Q: What does r2SCAN+rVV10 give for a Mo atom (bonded to O and 4 Cl, and to O of the surface) of intact adsorbed MoOCl4 on hydroxylated anatase TiO2(001), with 4.7 terminal OH per nm² (coverage 0.78 per nm²) (remark: the real surface's full reconstruction is left out)?
A: The bond length d(Mo-O) is 1.65 angstrom, the minimum bond distance r_min(Mo–Cl) is 2.30 angstrom, the maximum Mo–Cl bond length is 2.34 angstrom, the interatomic distance of the Mo-O bond (adsorbate to substrate) is 2.35 angstrom and the vertical position with respect to the top non-H surface atom prior to adsorption is 2.4 angstrom.